r2SCAN run on C1 Si5 in P2/m, no. 10, -0.75% equibiaxial strain in (001) finished: density of states within about 0.4 eV of the Fermi energy = 0.084 states/eV per atom
rev-vdW-DF2 run on Sb6SeS5 in P1, at 1 GPa finished: density of states within about 0.4 eV of the Fermi energy = 0.187 states/eV per atom
HISS run on Ag8 Cu1 Sn3 in P3m1, no. 156 (remark: doubtful) finished: density of states within about 0.4 eV of the Fermi energy = 0.234 states/eV per atom
TM run on Sr3Ag2Zn2P4 in P-3m1, +1.2% biaxial strain in the (10-10) plane finished: density of states within about 0.4 eV of the Fermi energy = 0.096 states/eV per atom
PBEsol run on Ir1 O8 Ti2 W1 in Cmm2, no. 35, at 15 GPa finished: density of states within about 0.4 eV of the Fermi energy = 0.183 states/eV per atom
LDA run on Ag3 Br8 Cu1 in R-3m, no. 166, at 1 GPa finished: density of states within about 0.4 eV of the Fermi energy = 0.769 states/eV per atom
r2SCAN run on C1 In2 Sr4 in I4₁/amd, no. 141 finished: density of states within about 0.4 eV of the Fermi energy = 0.886 states/eV per atom
r2SCAN run on O4 W1 Zr1 in I4₁/amd, no. 141 finished: density of states within about 0.4 eV of the Fermi energy = 0.637 states/eV per atom
SOGGA run on As1 Sb1 Y2 in P-3m1, no. 164 finished: density of states within about 0.4 eV of the Fermi energy = 0.212 states/eV per atom
LDA run on CoAuAgIn in I-4m2 finished: density of states within about 0.4 eV of the Fermi energy = 0.825 states/eV per atom, maximum spin magnetic moment on a single atom = 1.067 Bohr magnetons
r2SCAN+SOC run on Si4 Ta1 V2 W4 Zr1 in Amm2, no. 38 finished: density of states within about 0.4 eV of the Fermi energy = 0.709 states/eV per atom
PBEsol run on Hf3 O10 V2 in R-3m, no. 166 finished: density of states within about 0.4 eV of the Fermi energy = 0.305 states/eV per atom, spin polarization near the Fermi level = 99.94 %, maximum spin magnetic moment on a single atom = 1.070 Bohr magnetons
PBEsol run on Ge1 Ni3 Ru3 Si5 in P4mm, no. 99 finished: density of states within about 0.4 eV of the Fermi energy = 0.446 states/eV per atom, modulus of rigidity (Hill average) = 51.63 GPa, Hill Young's modulus EH = 143.0 GPa, single-crystal elastic constant C11 = 236.2 GPa, single-crystal elastic constant C12 = 232.8 GPa, single-crystal elastic constant C13 = 138.6 GPa
MS2 run on tetragonal trinickel phosphide, [001] axis strained by +2.4%, remaining dimensions unchanged finished: density of states within about 0.4 eV of the Fermi energy = 0.653 states/eV per atom
rMS-RPBEl run on Ni4 Pd5 in Immm, no. 71, nonmagnetic calculation finished: density of states within about 0.4 eV of the Fermi energy = 1.947 states/eV per atom
r2SCAN run on Co8 Nb3 Pt1 in P3m1, no. 156 finished: density of states within about 0.4 eV of the Fermi energy = 1.099 states/eV per atom, spin polarization near the Fermi level = -30.29 %, maximum spin magnetic moment on a single atom = 1.758 Bohr magnetons
PBEsol run on Y4IrTe3 in Cmmm, Cmmm order finished: density of states within about 0.4 eV of the Fermi energy = 0.613 states/eV per atom
HSE06 run on Co2 S2 Se1 Sn1 in C2/m, no. 12 finished: density of states within about 0.4 eV of the Fermi energy = 0.175 states/eV per atom
r2SCAN run on FePd3 in P4/mmm finished: density of states within about 0.4 eV of the Fermi energy = 0.844 states/eV per atom, maximum spin magnetic moment on a single atom = 3.612 Bohr magnetons, orbital moment of the most magnetic element = 0.052 Bohr magnetons [experiment: FePd3 (Pm-3m): ordered moment 2.86 μB (for Fe, ordered alloy, neutron diffraction)]
r2SCAN run on Fe1 Ga1 Mn1 W1 in P-42m, no. 111 finished: density of states within about 0.4 eV of the Fermi energy = 0.363 states/eV per atom, total-energy difference E − E(ordered F-43m) = 53.59 meV atom⁻¹
WC run on Cr1 In1 O2 in C2/m, no. 12 finished: density of states within about 0.4 eV of the Fermi energy = 0.213 states/eV per atom, maximum spin magnetic moment on a single atom = 2.622 Bohr magnetons
HSE06 run on Rh1 W1 in Pmma, no. 51 finished: density of states within about 0.4 eV of the Fermi energy = 0.417 states/eV per atom, modulus of rigidity (Hill average) = 173.1 GPa, Hill Young's modulus EH = 442.2 GPa, Hill-averaged Poisson ratio = 0.277, longitudinal acoustic velocity (polycrystalline average) = 5.838 km/s, transverse acoustic velocity vT in polycrystalline form = 3.241 km/s
optB88-vdW run on C4 Cr1 Mo2 W1 in Cm, no. 8 finished: density of states within about 0.4 eV of the Fermi energy = 0.265 states/eV per atom
LDA run on Au8 Nb3 Ta1 in Immm, no. 71 finished: density of states within about 0.4 eV of the Fermi energy = 0.364 states/eV per atom
HSE06 run on Cu2 S1 Te1 in R3m, no. 160 finished: density of states within about 0.4 eV of the Fermi energy = 0.553 states/eV per atom
HSE12s run on Mg5 Zn1 in Pmma, no. 51 finished: density of states within about 0.4 eV of the Fermi energy = 0.333 states/eV per atom
v2-sregTM run on Ba2 O9 Ru3 Sr1 in R-3m, no. 166 finished: density of states within about 0.4 eV of the Fermi energy = 0.603 states/eV per atom
r2SCAN run on Al1 Ga1 Hf2 In2 Ti2 in Pmm2, no. 25 finished: density of states within about 0.4 eV of the Fermi energy = 0.676 states/eV per atom
LDA run on Nb3 Ta10 in P-1, no. 2, at 12 GPa finished: density of states within about 0.4 eV of the Fermi energy = 1.285 states/eV per atom
vdW-DF-cx run on Al2 C2 Ta1 in C2/c, no. 15 finished: density of states within about 0.4 eV of the Fermi energy = 0.275 states/eV per atom
r2SCAN run on Ge1 Mn4 Si1 V2 in P4/mmm, no. 123, P4/mmm ordered phase, 67% dissimilar pairs (remark: doubtful) finished: density of states within about 0.4 eV of the Fermi energy = 0.546 states/eV per atom, spin polarization near the Fermi level = -78.10 %, maximum spin magnetic moment on a single atom = 0.993 Bohr magnetons, energy per atom referenced to the P4/mmm-ordered phase with 100% unlike pairs = 71.92 meV atom⁻¹
HSE06 run on CaFeIrGe2 in F222, F222 order finished: density of states within about 0.4 eV of the Fermi energy = 0.280 states/eV per atom, spin polarization near the Fermi level = 18.53 %, maximum spin magnetic moment on a single atom = 3.095 Bohr magnetons